{"formula": "HfCl4 on the Si(100)-(2×1):Br surface, one Br on every dimer atom", "case": "not dissociated, surface concentration 0.85E14 cm-2", "xc": "RPA@PBEsol//r2SCAN+rVV10", "remark": "not checked against measurements", "adsorption energy (negative if bound) [eV]": -0.31}
{"formula": "EtCpH adsorbed on Ru(10-11)", "case": "EtCpH: 1-ethylcyclopentadiene", "xc": "RPBE//rev-vdW-DF2", "remark": "the same calculation in rev-vdW-DF2 missed its lab check", "adsorption energy (negative if bound) [eV]": -0.78, "formation energy (against CH4(g) and H2(g)) [eV]": 7.17}
{"formula": "Co(CO)3(NO) adsorbed on OH-terminated amorphous SiO2 (4.1 OH nm⁻²)", "case": "not dissociated, surface concentration 0.69E14 cm-2", "xc": "HSE06-D3//r2SCAN+rVV10", "remark": "the same calculation in r2SCAN+rVV10 missed its lab check; one small patch, and a learned potential made the glass; the surface is metastable, as it has a lower form", "adsorption energy (negative if bound) [eV]": -0.75}
{"formula": "TiI4 adsorbed on hydroxylated monoclinic HfO2(-111), with 2.3 terminal OH and 2.3 bridging OH per nm²", "case": "coverage 0.76 per nm², intact", "xc": "ωB97M-V//r2SCAN+rVV10", "remark": "not checked against measurements; a bond of the surface opens", "adsorption energy (negative if bound) [eV]": -2.92}
{"formula": "HfCp2Cl2 adsorbed on hydroxylated α-Al2O3(0001), with 15.3 bridging OH per nm²", "case": "not dissociated, surface concentration 0.73E14 cm-2", "xc": "RPBE-D3//r2SCAN+rVV10", "remark": "not checked against measurements", "adsorption energy (negative if bound) [eV]": -1.02}
{"formula": "H2O/Ge(111)-(2×2) adatom/rest-atom reconstruction (bare)", "case": "not dissociated, surface concentration 0.60E14 cm-2", "xc": "r2SCAN+rVV10", "remark": "this method missed its lab check", "adsorption energy (negative if bound) [eV]": -0.28}
{"formula": "HCl adsorbed on the clean Mo(110) surface", "case": "not dissociated, surface concentration 0.89E14 cm-2", "xc": "RPBE", "remark": "the same calculation in r2SCAN+rVV10 missed its lab check; at best metastable, as a reacted form is lower in r2SCAN+rVV10", "adsorption energy (negative if bound) [eV]": -0.05}
{"formula": "SiH2I2 precursor or reactant on a fluorinated monoclinic ZrO2(-111) surface with 18.0 fluorine atoms per nm²", "case": "not dissociated, surface concentration 0.75E14 cm-2", "xc": "RPBE-D3//r2SCAN+rVV10", "remark": "not checked against measurements; the surface is metastable, as it has a lower form", "adsorption energy (negative if bound) [eV]": -0.44}
{"formula": "SiF4 adsorption complex on O-terminated TiN(111), with the O overlayer continuing the N sublattice at 1 ML and one third of its atoms bonded to H", "case": "not dissociated, surface concentration 1.08E14 cm-2", "xc": "r2SCAN+rVV10", "remark": "not checked against measurements; an idealized termination", "adsorption energy (negative if bound) [eV]": -0.57}
{"formula": "Hf(NEt2)4 adsorbed on 4H-SiC(0001), with one OH on each top Si atom", "case": "not dissociated, surface concentration 0.56E14 cm-2", "xc": "HSE06-D3//r2SCAN+rVV10", "remark": "not checked against measurements; an idealized termination", "adsorption energy (negative if bound) [eV]": -0.95}